Simulation summary

HSE predicts that MnC6H2O4N2·2H2O (space group P-1) has a calculated minimum direct band gap of 2.32 eV.
HSE gives Cs3PO4 (space group Pnma) a calculated minimum direct band gap of 5.19 eV and a calculated band gap with SOC of 5.19 eV.
GW (G₀W₀@HSE06) gives cubic silver(I) oxide a calculated minimum direct band gap of 1.78 eV, a quasiparticle renormalization factor Z at the VBM of 0.77 and a QP renormalization factor Z_CBM of 0.80. In experiments on it, the band gap is 1.46 eV.
HSE gives BaMnO8V2 (space group P-3) a calculated minimum direct band gap of 3.77 eV.
HSE gives EuO7P2Rb2 (space group C2/c) a calculated minimum direct band gap of 2.59 eV.
HSE gives SrTiAsO (space group P63mc) a calculated minimum direct band gap of 1.14 eV.
HSE gives C24H16Au2N8Pt (space group P-1) a calculated minimum direct band gap of 2.68 eV, a calculated band gap with SOC of 2.48 eV and a calculated direct band gap with SOC of 2.56 eV.
HSE gives K4S4V (space group P4_2/nmc) a calculated minimum direct band gap of 2.03 eV.
HSE predicts that AuBrCl2Cs (space group I4/mmm) has a calculated minimum direct band gap of 1.13 eV, a calculated band gap with SOC of 1.08 eV and a calculated direct band gap with SOC of 1.12 eV.
HSE predicts that Cs3KO8Te2 (space group P-3m1) has a calculated minimum direct band gap of 4.94 eV, a calculated band gap with SOC of 4.91 eV and a calculated direct band gap with SOC of 4.93 eV.
HSE gives Li3N (space group P6/mmm) a calculated minimum direct band gap of 2.22 eV and a calculated band gap with SOC of 2.00 eV. Experimentally, Li3N (P6/mmm) has a band gap of 2.2 eV (300 K).
HSE predicts that F3IPb2 (space group Cmcm) has a calculated minimum direct band gap of 3.92 eV, a calculated band gap with SOC of 3.42 eV and a calculated direct band gap with SOC of 3.46 eV.
HSE gives C3H14FGe2InN2O7 (space group P-1) a calculated minimum direct band gap of 5.29 eV and a calculated band gap with SOC of 5.23 eV.
HSE predicts that BaF8In2Zr (space group P2/m) has a calculated minimum direct band gap of 3.17 eV and a calculated band gap with SOC of 3.06 eV.
HSE gives Cu2F5 (space group P-1) a calculated minimum direct band gap of 0.61 eV.
HSE predicts that MnWN2 (space group Pbcm) has a calculated minimum direct band gap of 1.83 eV and a calculated band gap with SOC of 1.09 eV.